DFT results

DD-RSH-CAM gives interstitial S in Ba3TiS5 (I4/mcm) a transition level above valence band (+2/+1) of 0.41 eV, a transition level below conduction band (+2/+1) of 2.31 eV, a transition level above valence band (+1/0) of 0.51 eV, a transition level below conduction band (+1/0) of 2.20 eV, a transition level above valence band (0/-2) of 2.29 eV and a transition level below conduction band (0/-2) of 0.43 eV.